Calculated properties

[linear response in PBEsol] Hf6CoIn2 [P-62m, hexagonal]: dimensionless e-ph coupling constant = 0.88
[DFT (r2SCAN)] 3R delafossite YCuO2: magnetic moment per atom = 0.00 Bohr magnetons per atom
[DFT (r2SCAN)] Ca2Ti3O8 [C2/m]: electronic contribution to the dielectric constant = 4.45, wavenumber of the lowest optical phonon at the Γ point = 82 cm-1, highest Γ-point phonon frequency including LO–TO splitting = 756 cm-1, average frequency ω_avg of the polar lattice vibrations = 159 cm-1
[r²SCAN, from the optical spectrum] ordered Mg0.75Cd0.25 [I4/mmm, tetragonal]: intraband plasma energy ħω_p = 7.56 eV
[r²SCAN+rVV10] Hg(NH2)Cl [Pmma, orthorhombic]: heat of formation = -0.45 eV/atom
[hybrid DFT (HSE06)] wolframite InTaO4 [P2/c]: calculated band-gap energy = 5.34 eV
[hybrid DFT (HSE06)] CuMg2I2Br3 [P21/m, monoclinic]: calculated band-gap energy = 3.35 eV
[a constant relaxation time in r²SCAN with spin-orbit coupling] SrSnH6 [R-3m, rhombohedral], temperature: 600, doping: 21: thermopower at 600 K for hole doping of 10²¹ cm⁻³ within the constant scattering time approximation = 185 μV/K
[DFT (r2SCAN)] Na2PdZnH6 [Fm-3m]: ω_log (r2SCAN) = 79.1 meV, r2SCAN London penetration depth λ_L in the clean limit = 54 nm, coherence length ξ of the defect-free superconductor calculated with the r2SCAN functional = 99 nm, r2SCAN superconducting gap anisotropy on the Fermi surface = 10 %, λ⟨ω²⟩ (r2SCAN) = 5859 meV²
[DFT (r2SCAN)] LiIr2Sn [Fm-3m, cubic]: r2SCAN resistivity of a square wire of width 8 nm at 300 K = 14.0 μΩ cm
[hybrid DFT (HSE06)] ZnGaBS4 [I-4]: calculated direct band gap = 3.75 eV, crystallographic density D_x = 3.60 g cm⁻³, E_compound − E_competing phases = 44 meV atom⁻¹
[hybrid DFT (HSE06)] PbZnGeO4 [Cc, monoclinic]: calculated direct band gap = 4.83 eV
[hybrid DFT (HSE06)] Ba3Lu2MoO9 [P-3m1, trigonal]: calculated band-gap energy = 3.09 eV
[r²SCAN+D4] Hg(NH2)Br [Pmma, orthorhombic]: crystallographic density D_x = 5.95 g cm⁻³, E_compound − E_competing phases = 114 meV atom⁻¹
[DD-r²SCANH with spin-orbit coupling] CuAl5Se8 [F-43m, cubic]: difference between the lowest direct and fundamental band gaps (E_dir − E_g) in DD-r2SCANH = 0.00 eV
[DFT (r2SCAN)] RbTaAs2 [I-42d, tetragonal]: atomic volume = 35.6 Å³/atom
[r²SCAN, from the elastic constants] NaLuSi [F-43m, cubic]: polycrystalline P-wave velocity V_P = 4.27 km/s, S-wave velocity V_S of the polycrystalline aggregate = 2.49 km/s, Debye temperature (T_D) derived from the elastic tensor = 279 K
[r²SCAN+rVV10] ordered Na0.5Li0.5ZnP [P63mc, hexagonal]: max. k_t² = 20.2 %, d_33,max = 28.1 pC/N, e_33,max = 0.93 C/m2, piezoelectric voltage coefficient g_33 along the direction of its maximum = 223.3 mV m/N, piezoelectric d coefficient for hydrostatic loading = 25.3 pC/N, maximum shear-mode piezoelectric charge coefficient = 24.1 pC/N
[DFT (r2SCAN)] Sc2NH2 [P-3m1, trigonal]: heat of formation = -1.32 eV/atom
[r²SCAN+rVV10, from the Fermi surface] BaHg5Te [P4/nmm, tetragonal]: ⟨ω_p⟩ = 2.44 eV
[r²SCAN+rVV10] ordered KScSe1.5S0.5 [R3m, rhombohedral]: heat of formation = -1.93 eV/atom
[r²SCAN+rVV10] Ba3Pt2Zn2As4 [P-3m1, trigonal]: crystallographic density D_x = 7.49 g cm⁻³, E_compound − E_competing phases = 39 meV atom⁻¹, cohesive energy E_c = 4.11 eV/atom, electronic density of states at the Fermi level N(E_F) = 0.46 per eV per atom
[DFT (r2SCAN)] OsTeS [P213]: static dielectric constant = 20.7
[r²SCAN+rVV10] LiSr2GeN2 [P21/m, monoclinic]: signed spin polarisation of the current (majority +, minority −) = 0.0 %, electron velocity at the Fermi level = 7.75 10⁵ m/s, min. plasma freq. over all directions = 0.44 eV, ρλ product = 54.1 10⁻¹⁶ Ω m², best-axis resistivity scaling figure of merit ρ_0 × λ = 18.6 10⁻¹⁶ Ω m², largest principal plasma frequency = 4.52 eV